Computed values

| crystal | symmetry | method | real part of the dielectric function at 633 nm | absorptive part ε$_{2}$ of the complex permittivity for 633 nm light |
|---|---|---|---|---|
| Y$_{2}$NiZn$_{3}$ | Pmm2, #25 | DFT (r2SCAN) | -9.6 | 11 |